First-principles data

crystal, symmetry, system, theory, remark, result
diamond cubic elemental silicon, -, "Os interstitial defect, charge +1, spin 1/2, about D2d symmetry, nucleus: Os with 10 Si at 2.45 to 2.75 Å, part of the defect and with the most spin", DD-PBE0 on HSE06 geometries, "transition-metal guests' couplings missed their lab check; sensitive to the k-mesh; much of the isotropic part may be the PAW potential's error; the PAW potential made test molecules' isotropic parts too large; the orbital term is left out, and may be large; the isotropic part lacks core polarization", A_iso(¹⁸⁹Os) -110 MHz
amorphous InGaZnO4 of low density (4.75 g/cm³), -, "Ga atom (bonded to 4 O; 3.18 Å from the defect) at interstitial H (charge -1; as H on metal; nearest metals Ga at 1.5 Å, Ga at 3.2 Å and In at 4.0 Å)", DFT-r2SCAN, such values missed their lab check; a learned potential made the glass; usually not the lowest form at this charge, ⁷¹Ga C_Q -14.3 MHz; asymmetry parameter of the nuclear quadrupole interaction 0.50
β-Si3N4(0001) with 6.0 × 10¹⁴ NH2/cm² and 6.0 × 10¹⁴ NH/cm², -, "etch step (*N)2(*NH)SnF + H2O(g) → (*N)2SnF(OH)···*NH2 (H2O adding across the Sn-N back bond (to *NH); Sn in place of the reacting Si atom), cell area 1.50 nm²", transition-state theory on HSE06-D3(BJ)//r2SCAN+rVV10, r2SCAN+rVV10 missed its lab check on barriers, log10 of the reaction rate per free site in s⁻¹ from the gas phase at 1 Torr and 25 °C -1.4; log10 of the reaction rate per free site in s⁻¹ from the gas phase at 1 Torr and 250 °C -0.2; log10 of the reaction rate per free site in s⁻¹ from the gas phase at 1 Torr and 600 °C 0.6; log10 of the rate constant in s⁻¹ for reaction from the adsorbed state at 25 °C 4.6; log10 of the rate constant in s⁻¹ for reaction from the adsorbed state at 250 °C 8.3; log10 of the rate constant in s⁻¹ for reaction from the adsorbed state at 600 °C 10.3
excess chlorine atom in a-WN, -, "in one cell, at the most stable site, with nearby atoms W 2.44, W 2.47, W 2.48, N 2.63, N 2.70, N 2.79, W 3.00 Å away, without zero-point energy", PBEsol on rescaled r2SCAN geometries, "not checked against measurements; a most stable site has a host atom moved to another place, and a lower one may have been missed; a learned potential made the glass", solution energy per atom at the most stable site relative to Cl2 gas 0.07 eV
gas-phase bond fission of HfCl2Br2 yielding HfCl2Br + Br, -, -, CCSD(T)//ωB97X-D3(BJ), not checked against measurements, BDE(0 K) 4.50 eV
hexagonal wurtzite AlN(0001) slab between the N-terminated (111) surfaces of two NbN electrodes shorted together, -, "single-domain film of 8 cation layers, sharp interfaces, rocksalt NbN electrodes strained to the film lattice", RPBE on r2SCAN+rVV10 geometries, not checked against measurements; an electrode reconstructed, internal electric field along the film normal (positive along the polarization) -5.0 MV/cm
HCHO adsorbed on bare anatase TiO2(101), -, "coverage 0.86 per nm², intact", ωB97M-V//r2SCAN+rVV10, -, E_ads (negative for stable adsorption) -0.94 eV
the gas-phase reaction GaH2(NHtBu) → GaH2 + NHtBu, -, -, a collision-limit estimate on CCSD(T)//PBE0-D3(BJ), not checked against measurements, log10 of the upper limit to the high-pressure-limit rate constant (s⁻¹) at 200 °C -22.3; log10 of the upper limit to the high-pressure-limit rate constant (s⁻¹) at 300 °C -15.1; log10 of the upper limit to the high-pressure-limit rate constant (s⁻¹) at 400 °C -10.0
gas-phase reaction Sc(mmp)3 → Sc(mmp)2 + mmp, -, mmp: 1-methoxy-2-methyl-2-propoxo, ωB97M(2)//PBE0-D3(BJ), not checked against measurements, ΔH_diss(298 K) of the bond 556.4 kJ mol⁻¹
the reactant complex of the gas-phase abstraction RhH(CO)4 + H → Rh(CO)4 + H2, -, doublet, PBE0-D3(BJ)//ωB97X-D3(BJ), not checked against measurements, relative enthalpy at 298 K (vs. separated reactants) 0.0 kJ mol⁻¹
Ir, Fm-3m, "under a constant hydrostatic tension of 2 GPa, in tension along [111], other stresses relaxed, stress and strain counted from the hydrostatic state", DFT-PBEsol, past the first instability in r2SCAN, true stress in tension at 7.5% strain 37.3 GPa; true stress in tension at 10% strain 44.4 GPa; true stress in tension at 12.5% strain 48.4 GPa; true stress in tension at 15% strain 50.0 GPa; true stress in tension at 17.5% strain 50.4 GPa; true stress in tension at 20% strain 49.9 GPa
α-germanium, -, "N–vacancy pair, experimental lattice constants, q = -3", DFT-r2SCAN, such values missed their lab check; one k-point can split like atoms by about 0.3 eV, Ge 2p binding-energy shift from the defect-free crystal in the initial-state approximation (average of 3 atoms 2.6 Å from the defect center) 0.04 eV; Ge 2p E_B(defective) − E_B(pristine) in the initial-state picture for an atom 2.8 Å from the defect centre -1.05 eV; Ge 2p binding-energy shift from the defect-free crystal in the initial-state approximation (average of 2 atoms 2.9 Å from the defect center) -1.14 eV; Ge 2p binding-energy shift from the defect-free crystal in the initial-state approximation (average of 2 atoms 3.9 Å from the defect center) -0.40 eV; Ge 2p binding-energy shift from the defect-free crystal in the initial-state approximation (average of 4 atoms 4.1 Å from the defect center) -0.72 eV; Ge 2p binding-energy shift from the defect-free crystal in the initial-state approximation (average of 2 atoms 4.2 Å from the defect center) -0.76 eV